DFT results

| Crystal | Symmetry | Method | Remark | Result | measured |
|---|---|---|---|---|---|
| MgO5Te2 | Pbcn | HSE06 | - | theoretical min. direct gap 3.34 eV | - |
| AgAlSnSe4 | I-4 | HSE06+D3 | - | theoretical min. direct gap 2.16 eV; theoretical Eg (with SOC) 2.04 eV; ρ 5.27 g/cc; energy above the convex hull of competing phases 21 meV/atom | AgAlSnSe4 (tetragonal): band gap 1.85 eV |
| CsDyMgTe3 | Cmcm | HSE06 | 4f levels left out | theoretical min. direct gap 2.48 eV | - |
| BrCrO4Sm | C2/m | HSE06 | 4f levels left out | theoretical min. direct gap 1.73 eV; theoretical Eg (with SOC) 1.47 eV | - |
| ordered Mg0.5Hg0.5O | R-3m | HSE06 | - | theoretical min. direct gap 1.94 eV | - |
| AsBiSe3 | R3m | HSE06+D3 | - | theoretical min. direct gap 0.57 eV; theoretical Eg (with SOC) 0.25 eV; ρ 7.12 g/cc; energy above the convex hull of competing phases 44 meV/atom | - |
| SnH4 | C2/c | HSE06 | - | theoretical min. direct gap 6.44 eV; theoretical Eg (with SOC) 6.01 eV | - |
| CaPtF6 | R-3 | r2SCAN0 | - | theoretical min. direct gap 6.32 eV; ρ 4.86 g/cc; energy above the convex hull of competing phases -115 meV/atom | density 4.86 g/cm³ (LiSbF6 type, powder) |